First-principles data

Calculations on the orthorhombic CoNiCu (100) surface [Imm2, #44] (4.9-Å-thick slab) with optB88-vdW yield a D(E) averaged from about 0.2 eV below to about 0.2 eV above EF of 1.349 states/eV per atom, a spin polarization near EF of -76.07 % and a maximum site-projected spin moment of 1.809 μ_B.